1. monoclinic HfO2 in P21/c, S on O's site next to S on O's site, charge +1, spin 1/2, on the O site with 3 Hf at a mean 2.08 Å and the O site with 3 Hf at a mean 2.08 Å, about C1 symmetry, nucleus: Hf with 6 O at 2.04 to 2.25 Å and 1 S at 2.55 Å, 5.09 Å from the atom with the most spin: r2SCAN on HSE06 geometries (remark: this charge is never the stable one) local spin population from Voronoi analysis 0.068 electrons